DFT results

We ran DFT (r2SCAN) on ordered In$_{0.5}$Al$_{0.5}$P$_{0.25}$Sb$_{0.75}$ [Pmm2, no. 25] and found that its enthalpy of formation is -0.29 eV per atom. We ran DFT (r2SCAN) on RbTlSb$_2$S$_4$ [C2, no. 5] and found that its enthalpy of formation is -0.64 eV per atom. We ran DFT (LDA) on Rb2Na2ZrS3Se [P1] and found that its enthalpy of formation is -1.35 eV per atom. When CdGaBiTe$_2$Se$_2$ [C2, no. 5] is calculated with SevenNet-l3i5 (machine-learned potential), the enthalpy of formation is -0.27 eV per atom. We ran r2SCAN+D3(BJ)-ATM on ordered MgSn$_{0.5}$Ge$_{0.5}$O$_3$ [C2/m, no. 12] (remark: doubtful: it includes the strain energy of another functional's geometry) and found that its enthalpy of formation is -2.22 eV per atom. When CaPt$_3$ZnAl [P2/m, no. 10] is calculated with r2SCAN+rVV10, the enthalpy of formation is -0.86 eV per atom. When Pt5IrSi3 [Amm2] is calculated with PET-OMat-S (machine-learned potential), the enthalpy of formation is -0.60 eV per atom. When Sn$_2$TiS$_2$Se$_4$ [P$\bar{3}$m1, no. 164] is calculated with MS0 (remark: doubtful: it includes the strain energy of another functional's geometry), the enthalpy of formation is -0.65 eV per atom. We ran DFT (PBEsol) on Mg$_2$CoPtCu$_4$ [I4/mmm, no. 139] (remark: not the ground state) and found that its enthalpy of formation is -0.11 eV per atom. We ran AM05 on Pt$_2$AgZn [P4/mmm, no. 123] and found that its enthalpy of formation is -0.28 eV per atom. We ran DFT (r2SCAN) on Hg$_3$S$_2$Se [P6$_3$mc, no. 186] and found that its enthalpy of formation is -0.23 eV per atom. We ran hybrid DFT (HSE06) on Ba$_2$ZrNbO$_6$ [Fm$\bar{3}$m, no. 225] (remark: doubtful: it includes the strain energy of another functional's geometry) and found that its enthalpy of formation is -3.13 eV per atom. When ordered ZnS$_{0.75}$Te$_{0.25}$ [Pmm2, no. 25] is calculated with DFT (r2SCAN) (remark: doubtful: it includes the strain energy of another functional's geometry), the enthalpy of formation is -0.62 eV per atom. When SrHgAsH [P3m1, no. 156] is calculated with DFT (PBEsol), the enthalpy of formation is -0.55 eV per atom. We ran PBEsol+D3(BJ) on LiSi$_2$P$_3$ [Imm2, no. 44] and found that its enthalpy of formation is -0.28 eV per atom. When AuCuIn$_4$ [I422, no. 97] is calculated with PET-OMat-S (machine-learned potential), the enthalpy of formation is -0.08 eV per atom. We ran RPA@r2SCAN on VZn2 [P6/mmm] (remark: not the ground state; doubtful) and found that its enthalpy of formation is 0.04 eV per atom. We ran optPBE-vdW on Ca2AuAg [P4/mmm] and found that its enthalpy of formation is -0.63 eV per atom. When TiNbTa$_4$C$_6$ [C2/m, no. 12] is calculated with hybrid DFT (HSE06), the enthalpy of formation is -0.82 eV per atom. We ran DFT (PBEsol) on HgIn$_4$Sb$_4$S [R3m, no. 160] and found that its enthalpy of formation is -0.10 eV per atom. When Na$_3$ZnF$_6$ [R3, no. 146] is calculated with BEEF-vdW, the enthalpy of formation is -2.47 eV per atom. We ran optPBE-vdW on Pb$_2$CdSnSe$_4$ [P2/m, no. 10] and found that its enthalpy of formation is -0.53 eV per atom. We ran DFT (LDA) on ordered Cd$_{0.4}$Hg$_{0.6}$S$_{0.2}$Se$_{0.2}$Te$_{0.6}$ [Cm, no. 8] (remark: doubtful: it includes the strain energy of another functional's geometry) and found that its enthalpy of formation is -0.27 eV per atom. When Hf$_2$Nb$_3$Mo [Cmmm, no. 65] is calculated with SevenNet-0 (machine-learned potential), the enthalpy of formation is 0.00 eV per atom. When NbVCl6 [I4/mmm] is calculated with DFT (PBEsol) (remark: not the ground state), the enthalpy of formation is -1.14 eV per atom. When Ti$_3$MoRu$_2$ [P4/mmm, no. 123] is calculated with hybrid DFT (HSE06) (remark: doubtful: it includes the strain energy of another functional's geometry), the enthalpy of formation is -0.66 eV per atom. We ran DFT (PBEsol) on ordered Ga$_{0.75}$Al$_{0.25}$P$_{0.25}$Sb$_{0.75}$ [Amm2, no. 38] and found that its enthalpy of formation is -0.13 eV per atom. When ordered Zn$_{0.75}$Hg$_{0.25}$S$_{0.75}$Se$_{0.25}$ [Amm2, no. 38] is calculated with hybrid DFT (HSE06), the enthalpy of formation is -0.76 eV per atom. We ran hybrid DFT (HSE06) on SrZn$_2$Bi$_2$ [P$\bar{3}$m1, no. 164] and found that its enthalpy of formation is -0.43 eV per atom. When Cd3Mg2STe4 [R3m] is calculated with DFT (PBEsol), the enthalpy of formation is -0.60 eV per atom. We ran DFT (LDA) on GaAlPN [Pmm2, no. 25] and found that its enthalpy of formation is -0.59 eV per atom. When ordered Mg$_{0.2}$Hg$_{0.8}$Se$_{0.6}$Te$_{0.4}$ [R3m, no. 160] is calculated with rVV10 (remark: doubtful: it includes the strain energy of another functional's geometry), the enthalpy of formation is -0.26 eV per atom.